W5Mo2N7 (P-6m2), -2% strain applied along the [0001] axis / GGA-PBEsol / density of states within about 0.4 eV of the Fermi level: 0.509 states/eV per atom / energy relative to the unstrained cell: 7.043 meV/atom / uniaxial stress, positive in tension: -11.59 GPa
PtPdSi2 (Cc), +3% biaxial strain parallel to (010), zero out-of-plane strain / GGA-PBE / density of states within about 0.4 eV of the Fermi level: 0.272 states/eV per atom / energy relative to the unstrained cell: 27.30 meV/atom / mean in-plane stress, positive in tension: 8.912 GPa
Hf2RuVO8 (Cmm2) / GGA-PBEsol (remark: doubtful: the average over energy may be far from the value at the Fermi level itself, and can even change the other way) / density of states within about 0.4 eV of the Fermi level: 0.373 states/eV per atom / spin polarisation near the Fermi level: -39.74 %
IrNi7Si8 (Cm), under 4 GPa pressure / GGA-PBE / density of states within about 0.4 eV of the Fermi level: 0.259 states/eV per atom
Nb2WVO8 (Cmm2), -4.5% biaxial strain parallel to (001), zero out-of-plane strain / DFT-LDA / density of states within about 0.4 eV of the Fermi level: 0.449 states/eV per atom / spin polarisation near the Fermi level: 13.62 % / largest spin moment on one atom: 1.359 μB
InAgSe (Pmmm), under 15 GPa pressure / PBE+D4 / density of states within about 0.4 eV of the Fermi level: 0.374 states/eV per atom
Hf5Nb3N8 (P2/m) / GGA-PBEsol / density of states within about 0.4 eV of the Fermi level: 0.319 states/eV per atom
TaCrN2 (P3m1), spins alternating (10-11) planes / GGA-PBEsol / density of states within about 0.4 eV of the Fermi level: 0.638 states/eV per atom / energy relative to the ferromagnetic start: -17.24 meV per Cr atom
MnFePt (I4mm) / GGA-PBEsol / density of states within about 0.4 eV of the Fermi level: 1.111 states/eV per atom / largest spin moment on one atom: 3.027 μB
Co4B3 (C2/c), under 2.5 GPa pressure / GGA-PBEsol (remark: doubtful: the average over energy may be far from the value at the Fermi level itself, and can even change the other way) / density of states within about 0.4 eV of the Fermi level: 0.914 states/eV per atom
AlGaNAs (Cm), Cm order with 56% unlike pairs / r²SCAN / density of states within about 0.4 eV of the Fermi level: 0.105 states/eV per atom / energy relative to the Cm order with 67% unlike pairs: -24.26 meV/atom
ZrMoSi4 (P2), +1.6% strain applied along the [001] axis / revTPSS / density of states within about 0.4 eV of the Fermi level: 0.312 states/eV per atom
SrHfRu2Ge2 (Pmn2_1), -1% strain applied along the [010] axis / GGA-PBE / density of states within about 0.4 eV of the Fermi level: 0.599 states/eV per atom / energy relative to the unstrained cell: 0.487 meV/atom / uniaxial stress, positive in tension: -0.630 GPa
ZrTi6N7 (C2/m), (001) biaxial strain, ε = +0.75% / GGA-PBE / density of states within about 0.4 eV of the Fermi level: 0.411 states/eV per atom
Ni4GeSi (Pmc2_1) / LDA (VWN) / density of states within about 0.4 eV of the Fermi level: 0.433 states/eV per atom
HfMoN2 (P3m1), -2.4% biaxial strain in the (0001) plane / DFT-LDA / density of states within about 0.4 eV of the Fermi level: 0.328 states/eV per atom
TiW2NbO8 (Pmmm) / GGA-PBE / density of states within about 0.4 eV of the Fermi level: 0.469 states/eV per atom
Sr2FeO3F (P4/nmm), (001) biaxial strain, ε = +1% / r²SCAN (remark: doubtful) / density of states within about 0.4 eV of the Fermi level: 0.106 states/eV per atom / spin polarisation near the Fermi level: -40.18 %
NbMnB4 (Pmmm) / LDA (VWN) / density of states within about 0.4 eV of the Fermi level: 0.413 states/eV per atom / largest spin moment on one atom: 1.846 μB
Ta4Co7Ag (C2/m) / GGA-PBEsol / density of states within about 0.4 eV of the Fermi level: 1.333 states/eV per atom
Ta3CS2 (Amm2) / r²SCAN / density of states within about 0.4 eV of the Fermi level: 0.449 states/eV per atom
Nb3TiO8 (Cmmm) / r²SCAN / density of states within about 0.4 eV of the Fermi level: 0.373 states/eV per atom
Nb2CN (Amm2) / WC / density of states within about 0.4 eV of the Fermi level: 0.415 states/eV per atom
NbW3Se8 (Imm2), under 4 GPa pressure / PBE+D3(BJ) (remark: doubtful) / density of states within about 0.4 eV of the Fermi level: 0.261 states/eV per atom